| crystal | space group | system | theory | remark | surface energy [J/m²] |
|---|---|---|---|---|---|
| BaNiGa2 | R-3m, rhombohedral | (10-10) face, 6.0 Å thick | r²SCAN | - | 1.01 |
| HfGeTe | P4/nmm, tetragonal | (100) face, 7.7 Å thick | SevenNet-l3i5 (machine-learned potential) | - | 0.96 |
| Ta5Ru | P4/mmm | (110) surface, 11.3 Å film | GGA-PBEsol | - | 2.81 |
| NbRhAu | I4mm, tetragonal | (100) face, 8.4 Å thick | PET-MAD-S 1.6 (machine-learned potential) | - | 2.42 |
| Nb2CoSi2 | C2/m, monoclinic | (001) face, 15.9 Å thick | HSE06 | doubtful: it includes the strain energy of another functional's geometry | 2.55 |
| Ba4Ag2O | P2_1/m, monoclinic | (100) face, 14.6 Å thick | SevenNet-0 (machine-learned potential) | - | 0.15 |
| MgCd2S3 | Cmc21 | (100) surface, 18.4 Å film | r²SCAN-L | doubtful: it includes the strain energy of another functional's geometry | 0.44 |
| Cu2HgIn2S5 | Cm, monoclinic | (010) face, 3.9 Å thick | r²SCAN+rVV10 | - | 0.51 |
| ordered RuGe0.5Si0.5 | P2_1, monoclinic | (001) face, 9.5 Å thick | LAK | doubtful: it includes the strain energy of another functional's geometry | 1.98 |
| Zn2Ga2Al3 | C2/m | (100) surface, 11.4 Å film | HSE03 | doubtful: it includes the strain energy of another functional's geometry | 0.77 |
| CrWN2 | R3m, rhombohedral | (11-20) face, 4.3 Å thick | vdW-DF-cx | not the ground state; doubtful: it includes the strain energy of another functional's geometry | 2.84 |
| Pt3Ga | I4/mcm, tetragonal | (101) face, 11.2 Å thick | LDA | doubtful: it includes the strain energy of another functional's geometry | 1.93 |
| WMo2Ge6 | Immm | (010) surface, 12.3 Å film | HSEsol | doubtful: it includes the strain energy of another functional's geometry | 2.02 |
| Ta2W3Mo2 | R-3m, rhombohedral | (0001) face, 12.9 Å thick | r²SCAN | - | 4.15 |
| TiAl2 | Pmmn, orthorhombic | (100) face, 7.7 Å thick | PET-OMat-S (machine-learned potential) | - | 1.41 |
| γ-FeSi2 | - | (110) face, 7.6 Å thick | LDA | - | 1.96 |
| TiPt4 | Imma, orthorhombic | (100) face, 7.9 Å thick | GGA-PBEsol | - | 2.48 |
| Sr3In4Al2 | C2/m, monoclinic | (010) face, 4.9 Å thick | GGA-PBEsol | - | 0.75 |
| monoclinic Pt3Si | - | (110) face, 13.6 Å thick | HISS | doubtful: it includes the strain energy of another functional's geometry | 1.66 |
| PtNi3Al6 | P3m1, trigonal | (11-20) face, 8.1 Å thick | HSE06 | doubtful: it includes the strain energy of another functional's geometry | 1.76 |
| IrAl3 | P6_3/mmc, hexagonal | (0001) face, 7.7 Å thick | r²SCAN | - | 1.54 |
| orthorhombic YbCoO3 | - | (100) face, 10.8 Å thick | SCAN | doubtful: it includes the strain energy of another functional's geometry | 2.01 |
| AgGaTe2 | R3m | (11-20) surface, 8.9 Å film | HISS+SOC | doubtful: it includes the strain energy of another functional's geometry | 0.10 |
| La2Pd6In | P-3m1, trigonal | (10-11) face, 15.5 Å thick | r²SCAN | - | 1.13 |